Computed values

GaAlNP in P3m1, -1.5% uniaxial strain along [11-20]; PBEsol; lowest optical phonon at the zone centre (negative if imaginary) 65.15 cm⁻¹
B19 TiAu in Pmma, ε_biax = -1% in the (100) plane; HSE06; lowest optical phonon at the zone centre (negative if imaginary) 78.18 cm⁻¹
InGa5As3Sb3 in P3m1, ε_biax = +2.4% in the (0001) plane; PBEsol; lowest optical phonon at the zone centre (negative if imaginary) 30.07 cm⁻¹
L10 AuCu; EAM (force field); lowest optical phonon at the zone centre (negative if imaginary) 138.5 cm⁻¹
Pt5AlGe in P4/mmm; PBEsol; lowest optical phonon at the zone centre (negative if imaginary) 71.27 cm⁻¹
SrRhF6 in R-3; SevenNet-l3i5 (machine-learned potential); lowest optical phonon at the zone centre (negative if imaginary) 93.76 cm⁻¹
ZrRh2Au in P4/mmm, in the unit cell of ZrRh2Cu; rev-vdW-DF2; lowest optical phonon at the zone centre (negative if imaginary) 145.6 cm⁻¹
MoAs (molybdenum monoarsenide) in P-6m2, in the unit cell of MoP; PBEsol; lowest optical phonon at the zone centre (negative if imaginary) 342.0 cm⁻¹
LiHgBr3 in C2/m, +1% biaxial strain in the (001) plane, other dimensions held; CHGNet 0.3.0+D3(BJ) (machine-learned potential); lowest optical phonon at the zone centre (negative if imaginary) 16.32 cm⁻¹
CaAlF6 in Fm-3m, +1.5% uniaxial strain along [111]; vdW-DF-cx; lowest optical phonon at the zone centre (negative if imaginary) -47.14 cm⁻¹
Pb2Ge3SeTe4 in Imm2; PET-OMat-S (machine-learned potential); lowest optical phonon at the zone centre (negative if imaginary) -81.42 cm⁻¹
TlGaPAs in R3m, on the lattice of InGaPAs; PET-MAD-S 1.6 (machine-learned potential); lowest optical phonon at the zone centre (negative if imaginary) 26.81 cm⁻¹
PNO2F6 in C2/m, at 2 GPa; HSE06+D3; lowest optical phonon at the zone centre (negative if imaginary) 52.46 cm⁻¹
Cs2MgH4 in I4/mmm; vdW-DF2; lowest optical phonon at the zone centre (negative if imaginary) 59.80 cm⁻¹
Ag5In in P-62m; PBEsol; lowest optical phonon at the zone centre (negative if imaginary) 69.88 cm⁻¹; resistivity from phonons at 300 K (in the basal plane) 5.314 μΩ cm; resistivity from phonons at 300 K (along c) 3.470 μΩ cm; electron-phonon coupling constant λ 0.213; electrons' mean free path at 300 K 24.97 nm
CoAg5 in Cmmm, on the lattice of PtAg5; PET-OMat-S (machine-learned potential); lowest optical phonon at the zone centre (negative if imaginary) 81.31 cm⁻¹
ScAlN2 in P3m1, -1.6% biaxial strain in the (0001) plane; PBEsol; lowest optical phonon at the zone centre (negative if imaginary) 98.12 cm⁻¹; mean lattice thermal conductivity at 300 K 64.08 W/(m K); lattice thermal conductivity across the c axis at 300 K 78.45 W/(m K); lattice thermal conductivity along the c axis at 300 K 35.36 W/(m K); mean lattice thermal conductivity at 300 K with a single isotope of each element 64.12 W/(m K)
Na2HgSiS3Se in Cm, on the lattice of Ag2HgSiS3Se; SevenNet-0 (machine-learned potential); lowest optical phonon at the zone centre (negative if imaginary) 12.14 cm⁻¹
MoCuAl4 in I4/mmm; PET-MAD-S 1.6 (machine-learned potential); lowest optical phonon at the zone centre (negative if imaginary) 29.93 cm⁻¹
SrZnC2O6 in R-3, ε_biax = -0.75% in the (10-10) plane; r2SCAN; lowest optical phonon at the zone centre (negative if imaginary) 74.09 cm⁻¹; mean electronic relative permittivity 2.853; long-wavelength refractive index (mean over directions) 1.689
Cs2SrF4 in I4/mmm, ε_biax = -0.5% in the (001) plane; PBEsol; lowest optical phonon at the zone centre (negative if imaginary) 16.04 cm⁻¹; mean electronic relative permittivity 2.294; long-wavelength refractive index (mean over directions) 1.514; birefringence (extraordinary less ordinary index) 0.018
ZnIn2ZrN4 in I-4, in the unit cell of ZnSc2ZrN4; PBEsol0; lowest optical phonon at the zone centre (negative if imaginary) 135.8 cm⁻¹
RbMgP in P4/nmm; r2SCAN; lowest optical phonon at the zone centre (negative if imaginary) 74.01 cm⁻¹; mean lattice thermal conductivity at 300 K 3.752 W/(m K); lattice thermal conductivity across the c axis at 300 K 4.951 W/(m K); lattice thermal conductivity along the c axis at 300 K 1.354 W/(m K); mean lattice thermal conductivity at 300 K with a single isotope of each element 3.804 W/(m K)
Hf6Ag5Au in Cmm2; r2SCAN; lowest optical phonon at the zone centre (negative if imaginary) 51.17 cm⁻¹